Calculated properties

one-shot HSE06 on r²SCAN+rVV10 orbitals and geometries gives a freestanding HfO2 membrane with (101) faces and 6 cation layers, derived from the tetragonal P42/nmc polymorph (hkl for a 3.6 × 3.6 × 5.2 Å cell, bare, 1 × (Hf → Mg) and 1 V_O per 45 Å² cell, dopants mid-slab) (remark: not checked against measurements; includes the doped film's leaving its phase; the k-mesh can miss a band edge) an ionisation potential referenced to the higher of the two faces' vacuum levels of 7.36 eV, a lower of the two faces' vacuum levels minus the valence band edge energy of 7.22 eV, a depth of the conduction band minimum below the higher of the two surface vacuum levels of 1.92 eV, an electron affinity (EA) on the lower-vacuum-level side of 1.79 eV and a calculated electronic band gap (counting any surface states) of 5.44 eV.
RPBE//rev-vdW-DF2 predicts that Ta(NH3)Br* dissociation to Ta(NH3)* + Br* over ε-TaN(10-11) with N termination (remark: this method puts whole depositions too far uphill) has a reaction energy for separately adsorbed reactants and products of 0.19 eV.
HSE06 on r²SCAN geometries predicts that an O atom (bonded to 1 Ga and 3 Zn; 2.80 Å from the defect) at an O vacancy holding one H (charge -1; as H on metal; the missing O was bonded to 2 In, 1 Ga and 1 Zn; nearest metals Zn at 1.7 Å, Ga at 1.7 Å, In at 2.0 Å, In at 2.3 Å and Zn at 3.2 Å) in InGaZnO4 (amorphous, quench rate = 3 K/ps) (remark: such values missed their lab check; a learned potential made the glass; it may ionize in a larger cell; metals trap two of the electrons, and in HSE06 such forms are almost never as stable as charge +1) has a ¹⁷O quadrupolar coupling constant C_Q of 2.78 MHz.
r²SCAN on r²SCAN+rVV10 geometries gives a surface O atom (bonded to Si, and to Si of the adsorbate; level with the adsorbate-free surface's top heavy atom) beside the adsorbed product of the step O-SiMe2(NMe2)* + HCOOH → O-SiMe2(O2CH)* + HNMe2 (earlier: SiMe2(NMe2)2 binds at O-H and loses NMe2 as HNMe2) on OH-terminated α-cristobalite SiO2(101) bearing 4.9 single Si–OH groups per square nanometer (0.61 nm⁻² coverage) (remark: the product may have lower forms) a Bader atomic charge q(O) in the electronic ground state of -1.63 e and a final-state partial charge on O from Bader analysis, including the charge of the core hole of -0.91 e.
transition-state theory on rev-vdW-DF2//r²SCAN+rVV10 predicts that the reaction [C2H3O2]* + AlMe3 → Me* + [C2H3O2]AlMe2* (AlMe3 = trimethylaluminium) at a full inhibitor layer of acetic acid (bound by AcOH → C2H3O2* + ½ H2; 7.6 per nm²) on clean ruthenium (0001) surface (at a gas pressure of 10 Pa, in a 1.57 nm² simulation cell) (remark: not checked against measurements; a chelated product may be lower; with estimated vibrations) has a log10 of the reverse rate constant in s⁻¹ at 250 °C of -4.7.
r²SCAN+rVV10 gives an adsorbed cobalt cluster of 4 atoms on clean monoclinic HfO2(-111) (most stable structure located, not reacted with the substrate) (remark: this method missed its lab check; rests on an intact structure that is metastable against reacting with the surface) an E_b = [n E_adatom/slab − E_cluster/slab − (n − 1) E_slab]/n of 0.99 eV and a reaction energy for cluster(N) → cluster(N−1) + isolated adatom, all adsorbed of 1.24 eV.
transition-state theory on ωB97M-V//r²SCAN+rVV10 with a CCSD(T) cluster correction predicts that the etch step (*Si)2(*SiH)SiH + HF(g) → (*Si)(*SiH)SiHF + *SiH (HF breaking the Si-Si back bond) on Si(100)-(2×1) surface with every surface dimer terminated by one H per atom (surface area of 1.18 nm² per cell) (remark: r2SCAN+rVV10 missed its lab check on barriers) has a common logarithm of the reaction frequency per free site in s⁻¹ at 25 °C, gas supplied at 1 Torr of -25.8, a common logarithm of the reaction frequency per free site in s⁻¹ at 250 °C, gas supplied at 1 Torr of -13.3, a common logarithm of the reaction frequency per free site in s⁻¹ at 600 °C, gas supplied at 1 Torr of -6.5 and a base-10 logarithm of the forward rate constant in s⁻¹ at 25 °C, with the adsorbed state as the initial state of -19.2.
rev-vdW-DF2 gives H–Si bond scission of SiH* to H* + Si* over Mo(110) (remark: this method missed its lab check) an activation energy (E_a) relative to the adsorbed reactant state of 0.33 eV.